Simulation summary

1. orthorhombic Lu4 P3 Sb1 (space group Cmmm): rVV10+U DOS near EF (about ±0.2 eV) 0.129 states/eV per atom